Calculated properties

AM05 run on MnCo2Al (space group Fm-3m), -1.2% biaxial strain in the (111) plane finished: theoretical bandgap = 0.00 eV
HSE06 run on LiNi (space group R-3m), same cell size and shape as MgNi finished: theoretical bandgap = 0.00 eV
PBEsol run on Ag2GaAlS4 (space group I-4) finished: theoretical bandgap = 1.39 eV
HSE06 run on manganese copper nitride (Mn3CuN) (space group P-4m2), same cell size and shape as Mn3GaN finished: theoretical bandgap = 0.00 eV